- HfTi3C4 (R-3m): DFT-PBEsol heat of formation -0.89 eV atom⁻¹
- AgAl5Se4S4 (F-43m): hybrid DFT (HSE06) heat of formation -1.02 eV atom⁻¹